Calculated properties

* scheelite-type KTcO4 (I41/a), (101) surface, ending in O over O, Tc and O: r2SCAN surface energy per unit area 0.3 J/m²